Computed values

Compound & System & Method & Remark & Result \\
\hline
clean Rh(111) surface & In atom (bonded to 3 Cl, and to 3 Rh of the surface) of intact adsorbed InCl3, adsorption density 1.01 nm⁻² & r2SCAN ΔSCF on r2SCAN+rVV10 geometries & its lab check passed, but had no case like this; its calibration, in a metal, may not carry over; at best metastable, as a reacted form is lower & In 3d5/2 core-level binding energy (CLBE, Fermi-level reference, aligned to one measured peak) 443.98 eV \\
rutile GeO2 & Cd-for-Ge substitution (Cd_Ge), overall spin moment 1 μB when the defect charge is -1, 0 μB when it is -2 & DD-r2SCAN & - & configuration coordinate displacement ΔQ for the -1/-2 transition 0.98 amu^½ Å; largest single-atom relaxation between charge states -1 and -2 0.07 angstrom \\
HfS2:Re (space group P-3m1) with Re substituting 11.1% of Hf, [Re_Hf] = 1.7×10²¹ cm⁻³ & bulk layered material, ordered neutral dopants, lattice constants fixed at pristine r2SCAN+rVV10 values, SOC neglected & HSE06 on r2SCAN+rVV10 geometries & not checked against measurements & doping-induced conduction band edge shift ΔE_c for the lowest split level (majority spin) -2.451 eV; percentage spectral weight in the lowest-lying majority-spin level of the split conduction band bottom 16 %; 2nd-lowest majority-spin CBM sublevel shift (doped minus undoped) 0.210 eV; w_2 of the split conduction band minimum (majority spin) 76 % \\
tetragonal ZrO2 in P42/nmc with non-compensating O vacancies at 3.12% of the O sites & coherent with the polar phase's (001) plane at -2% biaxial strain, in its own energetically preferred orientation, Zr32O62 simulation cell & LDA & the same calculation in r2SCAN+rVV10 missed its lab check & ΔE vs. polar Pca21 film -13.8 meV per formula unit \\